{"formula": "a-InGaO (In:Ga = 3:1)", "case": "O atom (bonded to 1 In and 2 Ga; 2.64 Å from the defect) at an O vacancy (charge +2; the missing O was bonded to 3 In and 1 Ga; nearest metals In at 2.0 Å, In at 2.0 Å, Ga at 2.2 Å, In at 2.6 Å and Ga at 3.7 Å)", "xc": "HSE06 on r2SCAN geometries", "remark": "such values missed their lab check; a learned potential made the glass", "quadrupole coupling C_Q of ¹⁷O [MHz]": 5.19}